r2SCAN ΔSCF on r2SCAN+rVV10 geometries run on SiO2 (amorphous, Si-CH3 coverage 4.1 nm⁻²), C atom (in a molecule with no bond to the surface; bonded to H and 2 C; one of 5 alike) of intact adsorbed SiPh(OMe)3, coverage 0.69 per nm² (remark: not checked against measurements; one small patch, and a learned potential made the glass) finished: core-level C 1s binding-energy shift (relative to C bonded to H and 2 C in gaseous SiPh(OMe)3, 1.39 and 1.39 Å from its heavy neighbours) = -1.07 eV, initial-state part of the C 1s shift (relative to C bonded to H and 2 C in gaseous SiPh(OMe)3, 1.39 and 1.39 Å from its heavy neighbours) = -0.22 eV, final-state (screening) part of the C 1s shift (relative to C bonded to H and 2 C in gaseous SiPh(OMe)3, 1.39 and 1.39 Å from its heavy neighbours) = -0.85 eV